First-principles data

We ran transition-state theory on r2SCAN+rVV10 (no better than guessing on published processes) on the initial uptake of (benzene)(1,3-cyclohexadiene)ruthenium after the inhibitor acetic acid (100 Pa; a layer with a one-molecule gap in each cell wherever it stays) on bare TiN(100) surface relative to an amorphous Si3N4 surface with NH2 and NH densities of 4.3 and 4.3 nm⁻² (10 Pa precursor partial pressure) (remark: this method missed its lab check on sticking probabilities; first steps on ideal surfaces, not a film's selectivity; one patch of a glass that a learned potential made; the limits are for a further step that takes 1 s or no time; the slab has a lower form; this approach missed its lab check on selectivity; uptake on Si3N4 may be too low; uptake on TiN(100) is rough) and found that its lower-bound estimate of the decadic logarithm of the uptake-rate ratio of TiN(100) to Si3N4 at 150 °C is 11.6, its lower-bound estimate of the decadic logarithm of the uptake-rate ratio of TiN(100) to Si3N4 at 250 °C is 7.1, its lower-bound estimate of the decadic logarithm of the uptake-rate ratio of TiN(100) to Si3N4 at 350 °C is 4.0, its upper bound on log10(r_TiN(100)/r_Si3N4) at 150 °C is 21.0, its upper bound on log10(r_TiN(100)/r_Si3N4) at 250 °C is 19.7 and its upper bound on log10(r_TiN(100)/r_Si3N4) at 350 °C is 18.8.